First-principles data

Al(CH3CH(CH2)CH3)2Cp adsorbed on Al/Cu-terminated θ-CuAl2(101) by rev-vdW-DF2 → minimum bond length from adsorbed-species aluminum to surface copper 2.56 Å, shortest bond between an Al atom of the adsorbate and an Al atom of the surface 2.92 Å, minimum bond length from adsorbed-species carbon to surface aluminum 2.25 Å, maximum Al-C bond length within the adsorbate 2.35 Å, longest C-C bond length in the adsorbate 1.54 Å